Simulation summary

Within LAK, Ca2IrPdZn in Cm is found to have a near-Fermi-level density of states (DOS, window half-width ≈ 0.4 eV) of 0.351 states/eV per atom.